DFT results

Formula & Space group & System & Method & Remark & A(¹⁸¹Ta) principal component (smallest in magnitude) [MHz] & A(¹⁸¹Ta) principal component (intermediate in magnitude) [MHz] & ¹⁸¹Ta A-tensor principal component with the largest absolute value [MHz] \\
\hline
monoclinic ZrO2 & P21/c & Ta on Zr's site next to Y on Zr's site, charge -1, spin 1/2, about C1 symmetry, nucleus: Ta with 7 O at 2.01 to 2.24 Å, part of the defect and with the most spin & hybrid DFT (HSE06) & transition-metal guests' couplings missed their lab check; much of the isotropic part may be the PAW potential's error; the PAW potential made test molecules' isotropic parts too large; the orbital term is left out, and may be large; the isotropic part lacks core polarization; in a test radical the isotropic part was over 25% off the all-electron value & -313 & -435 & -568 \\